Calculated properties

| compound | symmetry | system | functional | remark | result |
|---|---|---|---|---|---|
| AuAgRbCsCl6 | #216 | - | TPSS | - | theoretical band gap 0.0 eV |
| Ta3LuO9 | #11 | -2.25% biaxial strain in the (100) plane | DFT-PBEsol | doubtful | mean electron effective mass 1.62 m_e |
| ZnMgCl4 | #12 | +1.6% biaxial strain in the (100) plane, other dimensions held | MACE-MPA-0+D3(BJ) (machine-learned potential) | - | energy relative to the unstrained cell 3.413 meV/atom; mean in-plane stress, positive in tension 1.536 GPa |
| B2NP | #12 | - | r²SCAN+rVV10 | - | formation energy -0.3 eV/atom |